Calculated properties

Task: estimate the SevenNet-l3i5 (machine-learned potential) result for Pt2Ag3 (R-3m).
Answer: bulk modulus 143 GPa